DFT results

orthorhombic Ca3Cu2Al9 intermetallic (Immm) | r2SCAN | density of states at the Fermi energy 0.32 per eV per atom
ZnAu2Br4 (I-42m) | r2SCAN+rVV10 | valence-band separation Ev1 − Ev2 0.00 eV
cubic AuIn7 intermetallic (Fm-3m) | r2SCAN | average QTAIM atomic volume of Au 27.4 Å³ | average QTAIM atomic volume of In 24.3 Å³
tetragonal CaRuSn4 intermetallic (I4/mcm) | r2SCAN | ħω_p 1.98 eV | square root of the mean-square Fermi velocity 3.34 ×10⁵ m/s | ρ0 × λ 50.4 ×10⁻¹⁶ Ω m² | minimum plasma energy ħω_p 1.62 eV | maximum plasma frequency 2.53 eV | resistivity–mean free path product along the best axis 35.3 ×10⁻¹⁶ Ω m²
monoclinic thallium tantalum chloride (TlTaCl6) (C2/c) | r2SCAN+rVV10 | n-type DOS effective mass 1.8 m0 | conduction-band effective DOS at 300 K 5.8e+19 per cm³ | ΔE to next CB 0.14 eV | hole effective mass 6.4 m0 | hole DOS effective mass 14 m0 | effective valence band density of states (300 K) 1.3e+21 per cm³
Cr2S3 (R-3c) | r2SCAN shifted to the HSE06 gap | long-wavelength index of refraction 3.26 | high-frequency dielectric constant 10.6 | n at 589 nm 4.35 | birefringence Δn at long wavelengths 0.060 | double refraction for 589 nm light 0.569 | direct-transition absorption onset at α = 1 × 10⁴ cm⁻¹ 1.81 eV
cubic Ni8Zn36Ga5 intermetallic (P-43m) | r2SCAN | average QTAIM atomic volume of Ni 12.9 Å³ | average QTAIM atomic volume of Zn 13.6 Å³ | average QTAIM atomic volume of Ga 14.1 Å³
trigonal ordered Hf0.75Zr0.25Al2 (P3m1) | r2SCAN | bulk elastic modulus 127 GPa
monoclinic strontium silver oxide (SrAgO2) (C2/m) | r2SCAN | bandgap (r2SCAN, SOC not included) 0.83 eV
triclinic C11H8AgN3O3S (P-1) | r2SCAN+rVV10 | n(N 2p) per atom summed over filled states 3.3 | centroid of the occupied N 2p PDOS (E_VBM = 0) -4.21 eV | n(H 1s) per atom summed over filled states 0.7 | centroid of the occupied H 1s PDOS (E_VBM = 0) -6.16 eV | n(S 3p) per atom summed over filled states 1.5 | centroid of the occupied S 3p PDOS (E_VBM = 0) -7.31 eV
hexagonal Mg2Pd3In3 intermetallic (P6_3/mcm) | r2SCAN | L* value 87 | CIE a* 1 | yellowness (b*) 4 | C*ab 4
trigonal scandium rhodium silicide (Sc2Rh12Si7) (P-3) | r2SCAN | density of states at the Fermi energy 0.29 per eV per atom
triclinic barium iron oxide (Ba8Fe8O21) (P1) | r2SCAN+U | bulk elastic modulus 102 GPa
rhombohedral CaSc3Ni8 intermetallic (R3m) | r2SCAN | imaginary dielectric function ε2 (interband only) at 3 eV 12 | imaginary dielectric function ε2 (interband only) at 5 eV 7.6
tetragonal Ti4RhAu intermetallic (P4/mmm) | r2SCAN | bulk elastic modulus 157 GPa
trigonal SnGeTe3 (P-31m), Sn-119 Mossbauer data | r2SCAN+rVV10 | isomer shift (IS) at the Sn site relative to CaSnO3 or SnO2 2.90 mm/s | Mössbauer quadrupole splitting of tin -0.09 mm/s | EFG Vzz (Sn) 1.03 ×10²¹ V/m² | EFG asymmetry parameter η at the Sn site 0.00